Task: estimate the r2SCAN on HSE06 geometries result for a Si antisite on the C site neighboring substitutional Ti on the Si site in 4H-carborundum (4H polytype, charge +3, spin 1/2, on the quasi-cubic site of C and the quasi-cubic site of Si, about Cs symmetry, nucleus: C with 4 Si at 1.87 to 1.90 Å, 3.74 Å from the atom with the most spin, mean of 2 alike) (remark: the ground state is unsure).
Answer: spin-up minus spin-down electron count in the atom's Voronoi cell 0.011 electrons

Q: What does PBEsol on HSE06 geometries give for Sn on Hf's site next to Sn on Hf's site in monoclinic HfO2 (P21/c) (charge -1, spin 1/2, about C1 symmetry, nucleus: Sn with 6 O at 2.06 to 2.43 Å, part of the defect and with the most spin) (remark: this charge is never the stable one)?
A: The spin-up minus spin-down electron count in the atom's Voronoi cell is 0.344 electrons.

Q: What does DD-PBE0 on HSE06 geometries give for Fe on Ge's site in diamond-cubic Ge (Fd-3m) (at the measured lattice, charge -2, spin 2, about D2d symmetry, nucleus: Ge with 4 Ge at 2.44 to 2.45 Å, 7.99 Å from the atom with the most spin, mean of 4 alike)?
A: The spin-up minus spin-down electron count in the atom's Voronoi cell is 0.006 electrons.

Task: estimate the HSE result for Au on Si's site next to interstitial Fe in diamond cubic Si (Fd-3m) (charge 0, spin 3/2, about Cs symmetry, nucleus: Si with 4 Si at 2.34 to 2.35 Å, 4.74 Å from the atom with the most spin, mean of 2 alike).
Answer: spin-up minus spin-down electron count in the atom's Voronoi cell 0.020 electrons, s-projected spin magnetization within the atom's PAW sphere 0.002 electrons, atomic p spin population ρ_p (PAW sphere) 0.008 electrons and atomic d spin population ρ_d (PAW sphere) 0.001 electrons